Simulation summary

Crystal  System  Method  Remark  Reciprocal of the direction-averaged inverse hole effective mass [m_0]
PtS2Se2Zr  sheet  PBEsol  -  0.751
gamma-N4Si3  -  r²SCAN  doubtful  0.753